First-principles data

We ran DD-r2SCANH with spin-orbit coupling on zincblende beryllium telluride and found that its excess of the smallest direct bandgap over the fundamental bandgap at the DD-r2SCANH level is 1.75 eV.

When defect chalcopyrite zinc aluminum selenide is calculated with r²SCAN, the net spin moment is 0.00 Bohr magnetons per atom.

We ran r²SCAN on the (0001) surface of PdGe2Te4 (space group R-3m) and found that its work function is 4.56 eV.

When trigonal ordered Na0.5Li0.5PtAl (space group No. 164) is calculated with r2SCAN+rVV10, the atomic volume is 14.9 Å³ per atom.

We ran our DFT code (PBEsol) on Ge: germanium with 1 B and 1 N added, and 3 Ge removed, in charge state −1, structure f1b60a and found that its energy change from the start is 0.08 eV.

We ran RPBE energies in a Boltzmann average over cells with 0 to 3 CO on Pt(111)-supported Pt3Sn with an intermediate rhenium layer (strain −2%, temperature 150 °C) and found that its surface coverage of adsorbed CO is 0.00 ML.

We ran HSE on tetragonal Zn3S2F2 (space group No. 119) and found that its calculated smallest valence-to-conduction band separation at the same k-point is 3.63 eV.

We ran r²SCAN on orthorhombic lead hexafluorozirconate (space group No. 67) and found that its crystal density is 6.07 g/cm3, its decomposition energy (negative if stable) is -10 meV per atom and its cohesive energy of the solid is 5.25 eV/atom. Experimentally, PbZrF6 (Cmme) has a density of 5.9 g/cm³.

When the Be-doped Al9Ga12In15N36 layer with a thickness of 10 nm is calculated with VASP (HSE06 on PBE+U geometries), the defect level above the VBM is 0.9860 eV, the base-10 logarithm of the SRH lifetime τ_SRH is -8.11 s and the base-10 logarithm of the internal quantum efficiency at 10 A·cm⁻² is -0.856 %.

When rhombohedral sodium yttrium chloride (space group No. 146) is calculated with r2SCAN+rVV10, the net spin moment is 0.00 Bohr magnetons per atom.

We ran our DFT code (LDA) on TiN/HfO2 (1.2 nm)/SiO2 (0.5 nm) with 3 C in the oxygen plane and 4 Ta in the contact plane and found that its threshold voltage is 0.405 V, its Qch/q is 6.03 10¹²/cm², its Φm,eff is 4.59 eV and its interfacial work of separation is 8.85 J/m².

We ran r2SCAN+rVV10 on orthorhombic CuBa2O2I (space group No. 59) and found that its calculated band gap is 2.17 eV.

We ran PBEsol, with faces that a learned potential relaxed and DFT didn't on Ca2ErCu3 (space group Amm2) (face: (0 0 1)) and found that its formation energy of a 5 nm nanoparticle from MLIP-relaxed slabs (no DFT relaxation) is 0.050 eV/atom.

When rhombohedral potassium iodate is calculated with r²SCAN, the crystal density is 3.99 g/cm3, the decomposition energy (negative if stable) is 8 meV per atom and the cohesive energy of the solid is 3.12 eV/atom. Experimentally, KIO3 (monoclinic) has a density of 3.93 g/cm³ (305 K).

When Li3Mg2Ga3O8 (space group R-3m) is calculated with r²SCAN, the atomic volume is 8.9 Å³ per atom.

We ran HSE on rhombohedral WUO6 (space group No. 148) and found that its calculated band gap is 3.08 eV.

When hexagonal Cu6La2Ba (space group No. 191) is calculated with r²SCAN, the formation energy from the elements is -0.12 eV/atom.

When CHA zeolite SiO2 containing 2 –CF2– linkages is calculated with r2SCAN-D4, the BE of H2O is 47.4 kJ/mol and the ρ_calc is 1.64 g/cm3.

We ran r²SCAN on LaMgSi (space group I4/mmm) and found that its atomic volume is 24.8 Å³ per atom.

We ran r2SCAN+rVV10 on a monoclinic Th2KC2Te2(112) slab (space group No. 12) and found that its E_surf is 0.66 J/m².

We ran r²SCAN on trigonal Rh2NiTe6 (space group No. 162) and found that its atomic volume is 24.4 Å³ per atom.

We ran r2SCAN+rVV10 on a neutral Cd vacancy in CsLiCdS2 (space group I-4m2) and found that its vacancy-induced change in total magnetic moment is 0.00 μB.

When tetragonal SnGaIr (space group No. 129) is calculated with r²SCAN, the crystal density is 10.97 g/cm3, the decomposition energy (negative if stable) is 105 meV per atom, the cohesive energy of the solid is 4.70 eV/atom and the DOS at the Fermi level is 0.54 per eV per atom.

We ran r²SCAN on a tetragonal Ir2SrSi2(001) slab (space group No. 139) (alternative termination) and found that its E_surf is 1.17 J/m².